First-principles data

* Ba2CrSbO6 (Fm-3m): N12 softest optical mode frequency at q = 0 (negative if unstable) 108.2 cm-1
* Ag3ZrF7 (Cm, #8), on the lattice of Ag3TiF7: PBEsol softest optical mode frequency at q = 0 (negative if unstable) 28.08 cm-1, orientationally averaged electronic relative permittivity ε_r,∞ 3.484, polarization-averaged long-wavelength refractive index 1.867
* Ga3Al2BP6 (P3m1, #156): PET-OMat-S (machine-learned potential) softest optical mode frequency at q = 0 (negative if unstable) 53.78 cm-1
* ordered CdS0.2Te0.8 (I-4, #82): HSE06 softest optical mode frequency at q = 0 (negative if unstable) 43.59 cm-1
* CaSc2ZrO6 (R-3, #148): SevenNet-0 (machine-learned potential) softest optical mode frequency at q = 0 (negative if unstable) 118.8 cm-1
* BeZn4Se2Te3 (Cm), at 1 GPa: PBEsol softest optical mode frequency at q = 0 (negative if unstable) 45.55 cm-1
* BaMgH2O2At2 (Cm): PET-MAD-S 1.6+D3(BJ) (machine-learned potential) (remark: doubtful: it relaxed to a cell whose proportions differ from the given one's by over 8%) softest optical mode frequency at q = 0 (negative if unstable) 34.61 cm-1
* SnGeSi4 (I-4m2): PBEsol softest optical mode frequency at q = 0 (negative if unstable) 75.76 cm-1, κ_l,avg (300 K) 34.26 W/m-K, lattice thermal conductivity perpendicular to the c axis at 300 K 39.24 W/m-K, average lattice thermal conductivity of the isotopically pure crystal at 300 K 38.32 W/m-K
* LiHfIrSn (F-43m, #216): r²SCAN+D3(BJ) softest optical mode frequency at q = 0 (negative if unstable) 153.8 cm-1, orientationally averaged electronic relative permittivity ε_r,∞ 14.74, polarization-averaged long-wavelength refractive index 3.839, birefringence (n_e − n_o) 0.000
* KLaO2 (P6_3/mmc, #194): SevenNet-0 (machine-learned potential) softest optical mode frequency at q = 0 (negative if unstable) 33.97 cm-1
* CoZn2 (P-3m1): r²SCAN softest optical mode frequency at q = 0 (negative if unstable) 93.46 cm-1
* CsLuO2 (R-3m, #166): PET-MAD-S 1.6 (machine-learned potential) softest optical mode frequency at q = 0 (negative if unstable) 55.35 cm-1, κ_l,avg (300 K) 7.873 W/m-K, lattice thermal conductivity perpendicular to the c axis at 300 K 8.457 W/m-K, lattice thermal conductivity κ_L along c at 300 K 6.705 W/m-K, average lattice thermal conductivity of the isotopically pure crystal at 300 K 7.874 W/m-K
* SrCa3Zn6Ga2 (R3m, #160): PBEsol softest optical mode frequency at q = 0 (negative if unstable) 71.56 cm-1
* PbTe (lead telluride) (P6_3/mmc, #194): r²SCAN softest optical mode frequency at q = 0 (negative if unstable) -29.45 cm-1
* In2C3N6 (C2/m, #12), on the lattice of Y2C3N6: PBEsol softest optical mode frequency at q = 0 (negative if unstable) -145.2 cm-1
* Ti2CuGe (P4/mmm, #123): MACE-MPA-0 (machine-learned potential) softest optical mode frequency at q = 0 (negative if unstable) 110.1 cm-1